[HISS] Ta4Pt in Fmmm, orthorhombic: lowest zone-centre optic mode frequency (negative when imaginary) = 13.99 cm⁻¹
[AM05] YCu2GeP in I4mm: volume per atom = 15.6 Å3/atom
[r²SCAN] Mg6Ga3Si2Ge in C2, monoclinic, under biaxial strain of -2.4% in the (001) plane: longest Mg–X distance (X = first-shell neighbor) = 2.953 Å, strain perpendicular to the (001) plane = 1.833 %
[LDA] ScTa3 in P63/mmc, hexagonal: calculated electronic band gap = 0.00 eV
[HSE06+D3(BJ)] Lu2CCl2 in R-3m, rhombohedral: calculated minimum vertical band gap = 1.846 eV
[PBEsol] SrO2 (strontium peroxide) in Pa-3, cubic: E_form = -1.93 eV per atom [experiment: SrO2 (I4/mmm): formation enthalpy -633.4 kJ/mol (298 K)]
[optB88-vdW] NbZn2Al in P4/mmm, tetragonal: calculated electronic band gap = 0.00 eV
[PET-MAD-S 1.6 (machine-learned potential)] TaWRu4Rh2 in C2/m, monoclinic: GH = 126.8 GPa, E_Hill = 326.9 GPa, polycrystalline Poisson's ratio ν (Hill average) = 0.289, longitudinal wave velocity of the polycrystalline aggregate = 5.493 km s⁻¹, transverse acoustic velocity vT in polycrystalline form = 2.991 km s⁻¹, elastic Debye temperature θD = 409.4 K
[HSE06] Rb2AuH5 in I4mm, +3.6% biaxial strain in the (001) plane (remark: without LO-TO splitting): highest phonon wavenumber at q = 0 (without LO–TO splitting) = 2083 cm⁻¹
[PBEsol] BaCu2O3 in Cmmm: volume per atom = 14.6 Å3/atom
[PBEsol] BaAuGe3 in I4mm, tetragonal: lowest zone-centre optic mode frequency (negative when imaginary) = 76.82 cm⁻¹, phonon contribution to the basal-plane electrical resistivity at 300 K = 12.86 μΩ·cm, c-axis resistivity due to electron-phonon scattering at 300 K = 63.94 μΩ·cm, EPC constant λ = 0.356, mean free path of electrons at 300 K = 11.52 nm
[MACE-MPA-0+D3(BJ) (machine-learned potential)] CsNaPH in P3m1, trigonal: volume per atom = 25.6 Å3/atom
[PET-OMAD-S+D3(BJ) (machine-learned potential)] BeSe (beryllium selenide) in P4/nmm, tetragonal, uniaxially strained by -0.5% along [100]: strain-induced change in total energy = 0.177 meV/atom, uniaxial stress (tension positive) = -0.679 GPa
[MS2] Y3InO in Pm-3m, cubic: calculated electronic band gap = 0.00 eV
[WC] AgCuSn4 in P4/mmm, tetragonal: DOS within ~0.2 eV of EF = 0.466 states/eV per atom
[WC] γ-Ca2SiO4 in Pnma: calculated minimum vertical band gap = 4.398 eV
[Stillinger-Weber (force field)] Zn2SeTe in I-42d, tetragonal: elastic Debye temperature θD = 273.3 K
[r2SCAN+D3(BJ)] NaK2AgO2 in I4/mmm, tetragonal: calculated minimum vertical band gap = 1.701 eV
[PBEsol] chalcopyrite silver aluminium telluride, under biaxial strain of -1.6% in the (110) plane (remark: doubtful): orientationally averaged electronic relative permittivity εr,∞ = 9.106, n_avg (long-wavelength limit, mean over directions) = 3.018
[GW (G0W0@PBEsol)] half-Heusler VRuSb: calculated minimum vertical band gap = 1.483 eV
[HSE06] Pd5CdP in P4/mmm, on the lattice of Pd5GaP: DOS within ~0.2 eV of EF = 0.267 states/eV per atom
[HISS] Rh3NiGa2 in P-3m1, trigonal, +2.25% [0001]/[11-20] shear strain: DOS within ~0.2 eV of EF = 0.162 states/eV per atom, spin polarization near EF = -17.12 %, largest local spin magnetic moment μ_spin = 1.481 μ_B, strain-induced change in total energy = 2.057 meV/atom, shear stress τ = 2.267 GPa
[r²SCAN] Ga5AlP2As4 in R3, +3.6% uniaxial strain along [1-100], other dimensions held: lowest zone-centre optic mode frequency (negative when imaginary) = 68.89 cm⁻¹
[HSE06] GaInS2 in R3m, rhombohedral: volume per atom = 22.1 Å3/atom
[PBEsol] InGa2AlP4 in I-42m, tetragonal (remark: without LO-TO splitting): highest phonon wavenumber at q = 0 (without LO–TO splitting) = 445 cm⁻¹
[PET-MAD-S 1.6 (machine-learned potential)] AgGa3As2S2 in P-4m2: volume per atom = 22.3 Å3/atom
[LDA] MoGe in Pm-3m, cubic, using the MoSi cell parameters: calculated electronic band gap = 0.00 eV
[r2SCANh] Cd2SiO4 (cadmium orthosilicate) in C2/m, monoclinic: volume per atom = 10.7 Å3/atom
[HSE06] Ta2AgCu5 in P4/mmm, tetragonal: DOS within ~0.2 eV of EF = 0.264 states/eV per atom
[HSE06] W2Ru3Ag3 in Amm2, orthorhombic: calculated electronic band gap = 0.00 eV
[rVV10] NbSnS2Se2 in P-6m2, at 1 GPa: volume per atom = 22.3 Å3/atom
[HSE06] ScCu4In in F-43m, cubic: volume per atom = 14.8 Å3/atom